r2SCAN+rVV10 gives Mg at the coincidence interface of Rh(111) with two sheets of graphene (most stable site, solute coverage 1 atom/0.81 nm², coincidence of 13:16 surface cells, twist angle 13.9°, in-plane strain in graphene of -1.6% and -1.6%) (remark: an idealized interface, with no sites tried inside the graphene) a nearest Rh neighbour distance from the Mg solute of 2.73 angstrom, a nearest C neighbour distance from the Mg solute of 3.14 angstrom, a net Bader charge of the Mg solute of 1.58 e and a Voronoi volume V_V of solute Mg of 17.3 Å^3.